Simulation summary

compound	symmetry	method	STH level depth [eV]	STH binding energy [eV]
TiGeO4	Cmmm	r2SCAN+rVV10	0.81	0.05
orthorhombic CeO$_{4}$Sr$_{2}$	Pbam	r2SCAN	0.98	0.41